DFT results

* Mn₂O₄Sr (C2/c, no. 15): PBE (remark: doubtful) mean electron effective mass 1.69 electron masses
* cadmium selenate (Cmcm, no. 63), +2.25% [100] uniaxial strain: PBE+D3 mean electron effective mass 0.35 electron masses